Computed values

| compound | space group | functional | crystal density [g cm⁻³] | formation energy ΔE_cp relative to the most competing phases [meV atom⁻¹] | cohesive energy [eV/atom] | total density of states (TDOS) at E_F [per eV per atom] |
|---|---|---|---|---|---|---|
| C3Sb4 | P321 | r²SCAN+rVV10 | 5.78 | 7 | 4.89 | 0.05 |